Computed values

Crystal, Symmetry, System, Method, Result
Rb2BaIrO4, #115, -, DFT-PBEsol, maximum local spin moment 1.554 μ_B
NpO2F2, R-3m, +3% uniaxial strain along [11-20], LDA+U, maximum local spin moment 1.121 μ_B
AgTlCoCl4, #82, "two-up, one-down spin sequence", hybrid DFT (HSE06), maximum local spin moment 2.618 μ_B; energy relative to the state initialized with parallel spins 0.332 meV per Co atom
Co2PdSiO4, Fmm2, -, LDA+U, maximum local spin moment 2.515 μ_B